* interstitial H near the interface of amorphous HfO2 on monolayer MoS2, 0.5 Å into the amorphous HfO2 from interface 2, bonded to 1 O at charge +1, bonded to 1 Hf at charge -1: HISS (remark: one site in one model; one charge is only metastable; the same calculation in HSE06 missed its lab check) (+1/-1) charge transition level above the VBM of monolayer MoS2 3.34 eV